Simulation summary

spinel zinc gallium oxide (Fd-3m) / BEEF-vdW / orientationally averaged effective hole mass (harmonic average): 1.697 m_e
Hf2Zr3N4 (P-3m1), (10-11) surface, 10.9 Å film / MACE-MPA-0 (machine-learned potential) / surface energy γ: 2.1 J/m2
Ta2VO6 (P42/mnm), Mo substituting for Ta, 1 in 8 / r2SCANh (remark: not the ground state; doubtful: the moment doesn't fit the electron count, so bands are partly filled on this k-mesh) / computed maximum bandgap in the neighbourhood of the Fermi energy: 0.438 eV / computed electronic gap between occupied and empty levels: 0.000 eV / total magnetization of the cell: 8 μB / highest spin moment of any atom: 2.331 μB
orthorhombic BaAl4S7 (Pmn21), P replacing S (site 3 of 4), site fraction 1/14 / r2SCAN+rVV10 / total magnetization of the cell: 1 μB / highest spin moment of any atom: 0.424 μB
monoclinic NaAsS2 (C2/c) / TASK / orientationally averaged effective hole mass (harmonic average): 1.056 m_e
tetragonal Hf3ZrIr4Sb4 (P-42m) / HSE06 / computed band-gap energy: 0.0 eV
Sr2Zn3 (Cmce) / PBEsol / formation energy from the elements: -0.2 eV atom⁻¹
Zr2VN2 (C2/m), (110) surface, 12.3 Å film / LDA (remark: doubtful: it includes the strain energy of another functional's geometry) / surface energy γ: 3.1 J/m2
orthorhombic RuNiAl12 (Amm2), neutral H interstitial, 28-atom supercell, referenced to the pure elements / r2SCAN-L (remark: doubtful: it includes the strain energy of another functional's geometry) / defect formation energy: 0.7 eV
tetragonal ZrTiPd14 (P4/mmm), neutral vacancy on the Pd sublattice (site 4 of 5), 32-atom supercell, referenced to the pure elements / HSE06 (remark: doubtful: it includes the strain energy of another functional's geometry) / defect formation energy: 1.5 eV
Ru5Sn7 (I4mm), Si substituting for Sn (site 3 of 3), 1 in 21 / LDA (remark: doubtful: it includes the strain energy of another functional's geometry) / substitution energy E_sub: -0.2 eV
trigonal SrMg2F6 (P-31m), (10-11) facet, 13.6 Å thick / PBEsol / ionization potential (IP): 8.1 eV